Calculations on atomic Ir incorporated interstitially in a-C:H ([H] = 36 at.%) (ensemble mean over amorphous models, lowest-energy site in each) with HSE06 on r2SCAN geometries (remark: not checked against measurements; the glass is a bond-switching model; charge or spin leaves the guest in some cells) yield a transition level above valence band (+1/0) of 0.33 eV and a transition level above valence band (0/-1) of 1.95 eV.
Calculations on the P(Si)-H(i) complex in zircon (ZrSiO4) (charge 0, atom: Zr with 8 O at 2.12 to 2.30 Å, 3.1 Å from the defect) with PBEsol ΔSCF on r2SCAN geometries (remark: such values missed their lab check, which had only other elements) yield a core-level Zr 3d binding-energy shift (relative to the perfect crystal) of -0.28 eV.
Calculations on one N2 molecule in MgSiO3 glass (at one cell's bottleneck, in a ring of 2 Mg, 4 Si and 6 O atoms, centred 1.88 Å from the nearest atom of the undisturbed glass, closest contact N to O 2.25 Å, at the transition state) with r2SCAN+rVV10 (remark: a learned potential made the glass; a lower path may be missing) yield a Bader charge of the molecule of -0.17 e, a bond length in the molecule of 1.118 Å, a largest displacement of an atom of the glass of 0.53 Å and a strain energy of the glass of 1.36 eV.
Calculations on the band of the bend of OH bonded to Hf and Si (one mode per cell) at the reacting site after the step O-HfBr3* + H2S → O-HfBr2(SH)* + HBr (earlier: HfBr4 binds at O-H and loses Br as HBr) on low-cristobalite SiO2(101) (single-silanol coverage: 4.9 nm⁻²) (slab model with a cell area of 1.6 nm²) with DFT-PBEsol (remark: not checked against measurements; the product may have lower forms; rough, from few k-points) yield an infrared intensity (per cell, summed over both in-plane directions) of 120 km/mol.
With HSE06-D3(BJ)//r2SCAN+rVV10 with a CCSD(T) cluster correction, we obtain for the etch step (*C)2(*CH)CH + Cl(g) → (*C)2(*CH)C• + HCl(g) (Cl• taking H) on diamond(100)-(2×1), with one H on each dimer atom (1.01 nm² cell) (remark: this method missed its lab check on barriers; no saddle was found; semilocal DFT tends to lower or remove radicals' barriers; the gas has taken charge in one state, which semilocal DFT tends to put too low) an activation barrier (from the adsorbed state) of 0.67 eV.
Calculations on a hydroxyl's O at interstitial H (charge +1) in amorphous indium-zinc oxide (5:1 In:Zn) with LAK with a full core hole on r2SCAN geometries (remark: such values missed their lab check; a learned potential made the glass; some sites include a lasting rearrangement of the glass) yield a centroid of the O K-edge absorption (over 528 to 548 eV, with 1 eV broadening, calibrated to ZnO's measured peak, mean over 28 sites) of 539.21 eV, a centroid of the O K-edge absorption (over 528 to 548 eV, with 1 eV broadening, calibrated to ZnO's measured peak, lowest of 28 sites) of 538.67 eV, a centroid of the O K-edge absorption (over 528 to 548 eV, with 1 eV broadening, calibrated to ZnO's measured peak, highest of 28 sites) of 539.56 eV, a scatter (1σ) of the centroid of the O K-edge absorption (over 28 sites) of 0.22 eV, a centroid of the O K-edge absorption (over 528 to 548 eV, with 1 eV broadening, calibrated to ZnO's measured peak, mean over the 6 sites where it's bonded to 2 In and 1 Zn) of 539.19 eV and a centroid of the O K-edge absorption (over 528 to 548 eV, with 1 eV broadening, calibrated to ZnO's measured peak, mean over the 17 sites where it's bonded to 3 In) of 539.22 eV.
With r2SCAN+rVV10, we obtain for an unsupported 8-cation-layer Hf0.5Zr0.5O2 (011) slab cleaved from the monoclinic P21/c phase (Hf planes alternating with Zr planes, NH3 coverage: 3 per 38 Å² cell on each face) (remark: the same calculation in HSE06 missed its lab check; sensitive to the arrangement of H; the k-mesh can miss a band edge) an ionisation energy (from the bulk band edge, face with the higher vacuum level) of 4.45 eV and an ionisation energy (from the bulk band edge, face with the lower vacuum level) of 4.39 eV.
Calculations on the [Ru(C3H2O4)2(H2O)2]²⁻ dianion in the aqueous phase (octahedral, singlet, ligand bound by 4 carboxyl O; ligand, in any protonation state: malonate) with ωB97M-V/SMD//B3LYP-D4 with no outer waters yield a HOMO energy of -7.165 eV, a LUMO energy (may be a diffuse state) of 0.773 eV, a continuum solvation energy of -846.9 kJ/mol and a dipole moment (about the center of mass) of 16.29 D.
Calculations on the aqueous cleavage of the Ge-Ge bond of GeH-Ge at a corner of a ten-atom cage cut from germanium and capped with H, as on a (111) face (a cluster model of germanium) by HF (reactants plus 3 explicit H2O, etchant conc. 1 M, dissociative mechanism) with ωB97M-V/C-PCM//B3LYP-D4 (remark: this method missed its lab check; ωB97M-V's barriers for Ge and SiGe are far above those from measured etch rates) yield a Gibbs energy barrier at 25 °C (largest rise from the reactants or any minimum reached first) of 226.4 kJ/mol and a log10 of the Eyring rate per bond in s⁻¹ (25 °C, 1 mol/L of etchant) of -26.9.
With HSE06 ΔSCF on r2SCAN geometries, we obtain for the Ga(As)-Si(As) complex in GaAs (gallium arsenide) (charge -1, atom: As with 4 Ga at 2.42 to 2.46 Å, 4.0 Å from the defect) (remark: such values missed their lab check; one k-point can split like atoms by about 0.3 eV) a core-level As 3d binding-energy shift (relative to the perfect crystal) of -0.41 eV.
With r2SCAN ΔSCF, we obtain for an In atom (with a share of the trapped electrons; neighbours O at 2.14, 2.17, 2.19 and 2.32 Å; nearest metal Ga at 2.75 Å; 1.62 Å from the defect) at an O vacancy (charge 0; the missing O was bonded to 2 In and 1 Ga; nearest metals Ga at 1.5 Å, In at 1.6 Å, In at 2.3 Å, In at 3.2 Å and In at 3.5 Å) in a-In–Ga–Zn–O with cation ratio In:Ga:Zn = 10:1:1 (remark: not checked against measurements; a learned potential made the glass) a core-level In 3d binding-energy shift (relative to its element's mean in the defect-free film) of 0.08 eV.
With G0W0@ωB97X-D3(BJ)//ωB97X-D3(BJ), we obtain for gaseous C6H5F (name: fluorobenzene) a binding energy of occupied level 1 (counted from the highest, with levels of like energy grouped) of 9.3 eV, a binding energy of occupied level 2 (counted from the highest, with levels of like energy grouped) of 9.7 eV, a binding energy of occupied level 3 (counted from the highest, with levels of like energy grouped) of 12.6 eV, a binding energy of occupied level 4 (counted from the highest, with levels of like energy grouped) of 12.8 eV, a binding energy of occupied level 5 (counted from the highest, with levels of like energy grouped) of 13.3 eV and a binding energy of occupied level 6 (counted from the highest, with levels of like energy grouped) of 14.3 eV.